First-principles data

Within r2SCAN+rVV10//rev-vdW-DF2, the reaction (CH3)2NNH2* → N(CH3)2* + NH2* on Ru(0001) precovered with 11.8 F per nm² (1.02 nm² cell) (remark: the same calculation in rev-vdW-DF2 missed its lab check on clean surfaces' barriers; the barrier may be too high, as the path starts above the reactants' lowest state; any barrier to entering the layer is left out) is found to have an energy of the activated complex relative to the reactant in the gas phase of -0.81 eV. Within RPBE//rev-vdW-DF2, the reaction CH3CH2I* → CH3CHI* + H* on Mo(110) precovered with 5.3 I per nm² (1.12 nm² cell) (remark: the barrier may be too high, as the path starts above the reactants' lowest state; the layer rearranges into a higher form than its reference, and a lower one may exist) is found to have an energy of the activated complex relative to the reactant in the gas phase of 2.03 eV. the reaction Rh(hfac)(CO)2* → Rh(CO)2* + hfac* on Rh(211) precovered with 5.6 CH3 per nm² (1.78 nm² cell, hfac: hexafluoroacetylacetonate) was studied in RPBE//rev-vdW-DF2 (remark: a lower path may have been missed; only an estimate, as no saddle converged; DFT didn't follow the whole path), where its energy of the activated complex relative to the reactant in the gas phase equals 2.99 eV.